| crystal | space group | theory | remark | mixing energy relative to Hf2MoC2N and Ti2MoC2N in the Imm2 structure [meV/atom] |
|---|---|---|---|---|
| C2 Hf1 Mo1 N1 Ti1 | Imm2 | r2SCAN+SOC | doubtful: it includes the strain energy of another functional's geometry | 2.398 |